DFT results

CoFe in Pm-3m, in tension along [100], other stresses relaxed / DFT-PBEsol / minimum eigenvalue of the acoustic tensor at 10% tensile strain: 27.6 GPa
tetragonal magnesium fluoride (MgF2) in #136, rutile structure, shear on the (001) plane in the [010] direction, remaining stresses relaxed to zero / DFT-r2SCAN / minimum acoustic wave modulus ρv_min² (33.2% shear strain): 7.1 GPa